{"formula": "Bi10F6Si", "sg": "P-1", "xc": "HSE06", "calculated band gap E_g [eV]": 0.00}
{"formula": "GeSSe", "sg": "Pnna", "xc": "vdW-DF-cx", "cell volume per atom [Å3/atom]": 23.5}